Computed values

Calculations on MgWPd6 (P4/mmm) with r2SCAN-L yield a DOS within ~0.4 eV of EF of 0.447 states/eV per atom.
With r²SCAN, we obtain for Cd substituting for Si in fluorite-type CoSi2 (Fm-3m) (25% Cd) a DOS within ~0.4 eV of EF of 0.567 states/eV per atom.
Calculations on an iodine dopant on a selenium site in NiAs-type titanium monoselenide (substitution level 1/18) with r2SCAN+SOC (remark: doubtful: the average over energy may be far from the value at the Fermi level itself, and can even change the other way) yield a DOS within ~0.4 eV of EF of 0.717 states/eV per atom.
Calculations on Mg3HfTi2N6 (C2/m) with DFT-LDA yield a calculated minimum direct band gap of 1.263 eV.